Calculations on ZnTe2O5 in Pbcn with DFT (PBEsol) (remark: doubtful) yield an electron effective mass of 1.30 electron masses. With WC, we obtain for K2HF in P4/mmm (+1% biaxial strain parallel to (110)) an electron effective mass of 0.74 electron masses. With mBJ, we obtain for tetragonal barium titanate (remark: doubtful) an electron effective mass of 0.84 electron masses. In the lab, it shows an electron mass of 6.5 m_e (n-type). With DFT (PBE), we obtain for BaSrZrTiO6 in Pmm2 an electron effective mass of 0.65 electron masses. Calculations on Pb2HfTiO6 in Fm-3m (+1% biaxial strain parallel to (001)) with mBJ (remark: doubtful) yield an electron effective mass of 1.18 electron masses. With DFT (PBE), we obtain for Ge2SnTiO6 in P4/mmm an electron effective mass of 0.29 electron masses. Calculations on NaMn2InTe4 in I-42m with DFT (PBEsol) yield an electron effective mass of 0.92 electron masses. With DFT (PBEsol), we obtain for Al2AsSb in R3m an electron effective mass of 0.10 electron masses. With DFT (PBE), we obtain for CdBeZn2Se2Te2 in Cmm2 an electron effective mass of 0.11 electron masses. Calculations on SnPtS4 in C2/m (+1.5% biaxial strain in the (001) plane) with GLLB-SC yield an electron effective mass of 0.44 electron masses. With DFT (PBE), we obtain for Ge3Si13 in Pm an electron effective mass of 0.27 electron masses. With DFT (PBEsol), we obtain for PbCdSSe in R3m an electron effective mass of 0.21 electron masses. Calculations on Na3BN2 in P2_1/c (-1.6% biaxial strain parallel to (100)) with DFT (PBEsol) yield an electron effective mass of 0.45 electron masses. With optB88-vdW, we obtain for spinel cadmium thioaluminate an electron effective mass of 0.17 electron masses. Calculations on scandium tantalate (ScTaO4) in Cmc2_1 with DFT (PBEsol) (remark: doubtful) yield an electron effective mass of 2.02 electron masses. Calculations on Y2InN3 in Immm with DFT (PBE) yield an electron effective mass of 0.38 electron masses. Calculations on Zn3S2Se in R3 with PBE+D3 yield an electron effective mass of 0.15 electron masses. With DFT (PBE), we obtain for Y2ScInN4 in R3m (-0.5% biaxial strain parallel to (11-20)) (remark: doubtful) an electron effective mass of 0.38 electron masses. With rev-vdW-DF2, we obtain for SnGeS2 in P1 (remark: doubtful) an electron effective mass of 0.32 electron masses. Calculations on InAlS3 in Cm (-3% strain applied along the [010] axis) with revPBE+D3(BJ) yield an electron effective mass of 0.35 electron masses. With DFT (r2SCAN), we obtain for Pb2ZrSnO6 in P4mm an electron effective mass of 0.36 electron masses. With r2SCAN+D3(BJ), we obtain for ZnSn3O4 in Pmm2 an electron effective mass of 0.47 electron masses. Calculations on Y2ScGaN4 in R3m with DFT (PBEsol) yield an electron effective mass of 0.29 electron masses. Calculations on Mo2S2SeTe in P3m1 (+1% biaxial strain parallel to (0001)) with PBE+rVV10L yield an electron effective mass of 0.69 electron masses. Calculations on SrPbZr2O6 in Pmm2 (using the CaPbZr2O6 cell parameters) with DFT (r2SCAN) (remark: doubtful) yield an electron effective mass of 0.95 electron masses. With DFT (r2SCAN), we obtain for barium disulfide (BaS2) in C2/c (remark: doubtful) an electron effective mass of 0.44 electron masses. With WC, we obtain for Ga5P4As in Cm (remark: doubtful) an electron effective mass of 0.30 electron masses. Calculations on Na3LiZn2S4 in Imm2 with DFT (PBEsol) yield an electron effective mass of 0.23 electron masses. Calculations on CdZn5S3Se3 in Cm with DFT-LDA yield an electron effective mass of 0.12 electron masses. Calculations on Cu2PbGeS4 in I-4 with DFT (PBEsol) yield an electron effective mass of 0.43 electron masses. Calculations on PZT 50/50 (Pb2ZrTiO6) in P4mm with PBEsol+U yield an electron effective mass of 1.04 electron masses. With PBEsol+D3(BJ), we obtain for SnSiO4 in Cmmm an electron effective mass of 0.27 electron masses.